W on Si's site near the interface of pseudomorphic Si0.75Ge0.25 on Si(001) (2.0 Å into the Si from interface 1, at a site bonded to 4 Si) was studied in DFT-HSE06 (remark: one site in one model; shallow levels aren't counted), where its stable charge state q at E_F = E_V (Si₀.₇₅Ge₀.₂₅) equals 0.00 e and its equilibrium charge state with E_F at the conduction band edge of Si₀.₇₅Ge₀.₂₅ equals -1 e.

Within HISS, a Ge vacancy near the SiO₂/Si₀.₇₅Ge₀.₂₅(001) interface (Si₀.₇₅Ge₀.₂₅ strained to Si) (depth in Si₀.₇₅Ge₀.₂₅ = 4.7 Å relative to interface 2, first-shell neighbours 1×Ge, 3×Si) (remark: one site in one model; shallow levels aren't counted; a nearby site is lower; a lower state of another sort isn't counted; the defect moves or rebonds away from this site) is found to have a stable charge state q at E_F = E_V (Si₀.₇₅Ge₀.₂₅) of 1 e and an equilibrium charge state with E_F at the conduction band edge of Si₀.₇₅Ge₀.₂₅ of -2 e.